Calculated properties

At the DFT (r2SCAN) level, RbBaPuO$_{4}$ in I4mm, No. 107 shows a formation energy per atom of -2.85 eV per atom.